DFT results

Task: estimate the LAK result for Al3Zn2NiY3 [P-62m, hexagonal] (+2% [0001] uniaxial strain, lateral dimensions fixed).
Answer: average DOS within approximately ±0.2 eV of the Fermi level 0.594 states/eV per atom

Q: What does LDA give for ZnRhMg5 [P4/mmm, tetragonal]?
A: The average DOS within approximately ±0.2 eV of the Fermi level is 0.414 states/eV per atom.

Task: estimate the PBEsol+DMFT result for SiCoGe [Pnma, orthorhombic] (+2% [010] uniaxial strain, lateral dimensions fixed).
Answer: largest long-lived d-shell local moment in the paramagnetic state 0.150 μ_B, max. d-shell μ_inst 1.345 μ_B and mass enhancement m*/m 1.278

Q: What does MACE-MPA-0 (machine-learned potential) give for Ni4LiSb2 [R-3m, rhombohedral]?
A: The cell volume per atom is 16 Å3/atom.